DFT results

hydrogen interstitial in low-density a-InGaZnO4 with a density of 4.75 g cm⁻³, 168-atom sample no. 2
functional: DD-PBE0 + transition-state theory with r2SCAN prefactors
remark: a learned potential made the glass; the activation energy is too high, to judge by measurements
log10 of the defect diffusion coefficient in cm²/s for charge state +1 at 100 °C: -23.8
log10 of the defect diffusion coefficient in cm²/s for charge state +1 at 200 °C: -19.1
log10 of the defect diffusion coefficient in cm²/s for charge state +1 at 300 °C: -16.0
log10 of the defect diffusion coefficient in cm²/s for charge state +1 at 400 °C: -13.8

a-In-Ga-O (In:Ga = 2:1) containing an H_i defect, 180-atom sample no. 7
functional: DD-PBE0 + transition-state theory with r2SCAN prefactors
remark: a learned potential made the glass; the activation energy is too high, to judge by measurements
log10 of the defect diffusion coefficient in cm²/s for charge state +1 at 100 °C: -20.3
log10 of the defect diffusion coefficient in cm²/s for charge state +1 at 200 °C: -16.2
log10 of the defect diffusion coefficient in cm²/s for charge state +1 at 300 °C: -13.5
log10 of the defect diffusion coefficient in cm²/s for charge state +1 at 400 °C: -11.7